When Cd<sub>3</sub>Mg<sub>3</sub>S<sub>3</sub>SeTe<sub>2</sub> in P31m is calculated with LDA (remark: doubtful: it includes the strain energy of another functional's geometry), the energy of formation is -0.8 eV/atom. We ran r2SCAN on ordered InAl<sub>0.5</sub>Ga<sub>0.5</sub>O<sub>3</sub> in R3 (remark: doubtful: it includes the strain energy of another functional's geometry) and found that its energy of formation is -2.2 eV/atom. When Al<sub>3</sub>Ru<sub>2</sub> in I4/mmm is calculated with LDA (remark: doubtful: it includes the strain energy of another functional's geometry), the energy of formation is -0.7 eV/atom. We ran r2SCAN on YSi2TaO8 in I-4 (remark: doubtful: it includes the strain energy of another functional's geometry) and found that its energy of formation is -3.1 eV/atom. When GeNV<sub>3</sub> in Cmcm is calculated with PBEsol, the energy of formation is -0.8 eV/atom. We ran PBE+D3(BJ) on ordered AgBr<sub>0.25</sub>Cl<sub>0.25</sub>I<sub>0.5</sub> in I4mm and found that its energy of formation is -0.4 eV/atom. When Co<sub>3</sub>Mn<sub>3</sub>Si<sub>2</sub> in R-3m is calculated with SevenNet-0 (machine-learned potential), the energy of formation is -0.4 eV/atom. We ran BLYP on Ge<sub>2</sub>HfPt in Pmn2<sub>1</sub> (remark: doubtful: it includes the strain energy of another functional's geometry) and found that its energy of formation is -0.3 eV/atom. We ran vdW-DF on rock-salt SrTe in Fm-3m (remark: doubtful: it includes the strain energy of another functional's geometry) and found that its energy of formation is -1.9 eV/atom. We ran PBE on φ-AgIn<sub>2</sub> and found that its energy of formation is 0.0 eV/atom. We ran PBE+D3(BJ) on CdZn3Se2STe in Cmm2 and found that its energy of formation is -0.6 eV/atom. When ScGa3Al4N8 in R-3m is calculated with PET-OMat-S (machine-learned potential), the energy of formation is -0.9 eV/atom.